DFT results

crystal & case & method & remark & result \\
\hline
a-Al$_{0.73}$Ta$_{0.27}$O$_{1.77}$ & - & r2SCAN+rVV10 & a learned potential made the glass; this method failed its lab check; its conductivities tend to be low & k$_{AF}$ (T = 100 K) 0.405 W/mK; k$_{AF}$ (T = 150 K) 0.617 W/mK; k$_{AF}$ (T = 200 K) 0.781 W/mK; k$_{AF}$ (T = 250 K) 0.903 W/mK; k$_{AF}$ (T = 400 K) 1.11 W/mK; k$_{AF}$ (T = 500 K) 1.18 W/mK \\
a-Ga$_{20}$Sb$_{21}$Se$_{49}$Te$_{10}$ & - & r2SCAN meta-GGA & a learned potential made the glass & ε(0) 18.959 \\
amorphous Ni50Ti50 & - & r2SCAN meta-GGA & a learned potential made the glass; this method failed its lab check & total thermal conductivity κ$_{tot}$ at 100 K 1.74 W/mK; total thermal conductivity κ$_{tot}$ at 150 K 2.45 W/mK; total thermal conductivity κ$_{tot}$ at 200 K 3.10 W/mK; total thermal conductivity κ$_{tot}$ at 250 K 3.72 W/mK; total thermal conductivity κ$_{tot}$ at 400 K 5.55 W/mK; total thermal conductivity κ$_{tot}$ at 500 K 6.80 W/mK \\
a-Zn$_{0.71}$Sn$_{0.22}$In$_{0.07}$O$_{1.255}$ & - & r2SCAN with HSE06's shift & a learned potential made the glass & n at 633 nm 2.091 \\
amorphous Ti0.71Bi0.29Ox & - & r2SCAN+rVV10 & a learned potential made the glass & electronic dielectric constant 5.55; static permittivity ε$_{s}$ 35.1 \\
a-B$_{61}$C$_{21}$N$_{18}$ (density 2.033 g/cm³) & - & r2SCAN+rVV10 & a learned potential made the glass; this method failed its lab check; its conductivities tend to be low & k$_{AF}$ (T = 600 K) 2.03 W/mK \\
a-La$_{0.4}$O$_{0.6}$ & substitutional Se on the O site (Se$_\text{O}$), mean over sites & r2SCAN meta-GGA & the same calculation in HSE06 failed its lab check; a learned potential made the glass & (+/2+) level relative to the valence band maximum 1.46 eV; (0/+) level relative to the valence band maximum 0.61 eV; (−/0) level relative to the valence band maximum 3.35 eV; (0/2+) level relative to the valence band maximum 1.04 eV \\
amorphous Hf2Si2O5N2 & P on Si's site & HSE06 hybrid DFT & this method failed its lab check in oxides; a learned potential made the glass & site-to-site standard deviation of the ε(+1/-1) transition level relative to the valence band maximum 0.15 eV \\
a-B$_{0.64}$Ca$_{0.36}$O$_{1.32}$ & - & r2SCAN+rVV10 & a learned potential made the glass & density 2.596 g/cm3; elastic modulus 57.985 GPa; average number of nearest neighbors per cation 4.408; average nearest-neighbor bond length 1.932 Å; formation energy -2.881 eV per atom \\
amorphous Ge25S75 & - & r2SCAN+rVV10 & a learned potential made the glass; this method failed its lab check; its conductivities tend to be low & k$_{AF}$ (T = 600 K) 0.185 W/mK \\
an amorphous solid of 69.4% SiO2, 10.8% B2O3, 3.1% BaO, 10.4% Na2O, 6.3% K2O by moles & - & r2SCAN+rVV10 & a learned potential made the glass & average BEC of B 2.11 e; average BEC of Ba 2.52 e; average BEC of K 1.18 e; average BEC of Na 1.07 e; average BEC of O -1.59 e; average BEC of Si 3.07 e \\
a-Zn$_{0.51}$In$_{0.33}$Mg$_{0.16}$O$_{1.165}$ & - & r2SCAN+rVV10 & a learned potential made the glass & density 5.654 g/cm3; elastic modulus 100.848 GPa; average number of nearest neighbors per cation 4.659; average nearest-neighbor bond length 2.056 Å; formation energy -1.800 eV per atom \\